First-principles data

W2C in P-31m, dissolved Cu, rich limits set by the pure elements or spontaneous vacancies, ignoring other compounds | optB86b-vdW on r²SCAN geometries (remark: not checked against measurements) | W-rich equilibrium activation enthalpy of interstitial diffusion, with its most stable site as the zero of energy: 3.84 eV | C-rich equilibrium activation enthalpy of interstitial diffusion, with its most stable site as the zero of energy: 3.91 eV
hexagonal NTa in P6̄m2, hexagonal, Mo dissolved, Δμi ≤ 0 and vacancy E_f ≥ 0 as the only bounds on the rich limits, no limits from other compounds | PBEsol on r²SCAN geometries (remark: not checked against measurements; a lower, disordered structure isn't counted; this route is in doubt) | Ta-rich equilibrium activation enthalpy of interstitial diffusion, with its most stable site as the zero of energy: 14.09 eV | N-rich equilibrium activation enthalpy of interstitial diffusion, with its most stable site as the zero of energy: 16.75 eV